{"formula": "MgNb3", "sg": "Pm-3n", "case": "(001) in-plane biaxial strain of +1%", "xc": "PET-OMat-S (machine-learned potential)", "strain-induced change in total energy [meV/atom]": 1.034, "average in-plane normal stress (+ tensile, − compressive) [GPa]": 0.973}
{"formula": "CdI2-type iron dibromide", "sg": "P-3m1", "xc": "rev-vdW-DF2", "bulk elastic modulus [GPa]": 24, "experiment": "bulk modulus 21.7 GPa"}